Calculated properties

Compound; Symmetry; System; Method; Result
monoclinic MgZnHg4S6; Cm, No. 8; on the lattice of MgZnHg4Se6; DFT-HSE06; "mean distance to the closest neighbouring atom 2.554 Å; average distance from the S site to its 4 nearest neighbors 2.626 Å"
rhombohedral Li5HF4; R-3m, No. 166; +4.5% biaxial strain in the (0001) plane, other dimensions held; DFT-HSE06; "mean distance to the closest neighbouring atom 2.063 Å; shortest Li nearest-neighbour distance 2.058 Å; distance from lithium to the furthest atom in its first coordination sphere 2.087 Å"